formula & case & theory & remark & initial-state Zn 1s binding-energy shift (relative to its element's mean in the defect-free film) [eV] & initial-state Zn 1s binding-energy shift (relative to the same atom without the defect) [eV] \\
\hline
Ga-Zn-O in the amorphous phase (Ga:Zn at. ratio 1:5) & Zn atom (bonded to 5 O; 2.60 Å from the defect) at interstitial H (charge +1; as a hydroxyl; nearest metals Zn at 2.4 Å, Zn at 2.5 Å, Zn at 2.6 Å, Zn at 2.8 Å and Zn at 2.8 Å) & DFT-r2SCAN & not checked against measurements; a learned potential made the glass; without the cell's charged background, about 0.2 eV higher per unit of positive charge; with the core hole its sign may differ & -0.19 & 0.10 \\